Computed values

a Ga dangling bond (backed by three N) with added O near the interface of SiO2 on the polar faces of GaN, 0.6 Å into the GaN from interface 1, the Ga face, (0001), of GaN against SiO2 by HISS (remark: one site in one model; the site was built around H, so may be tight; a lower structure may be missing; the passivant also bonds to other atoms; a nearby site is lower; a lower state of another sort isn't counted; not checked against measurements) → binding energy of O relative to a free O atom (positive if bound), charge state +1 before and after binding 2.01 eV, binding energy relative to an isolated O atom (positive if bound) with the Fermi level at the valence band maximum of GaN 2.01 eV
Si dangling bond (backed by three O) with added O near the interface of SiO2 on the polar faces of 4H-SiC, 4.6 Å into a-SiO2 from interface 1, SiO2/4H-SiC(0001) (Si face) by HSE06 (remark: one site in one model; the site was built around H, so may be tight; a lower structure may be missing; not checked against measurements) → binding energy of O relative to a free O atom (positive if bound), charge state 0 before and after binding 4.98 eV, E_b(O) (free-atom reference, E_F = E_V of 4H-SiC, positive if bound) 2.91 eV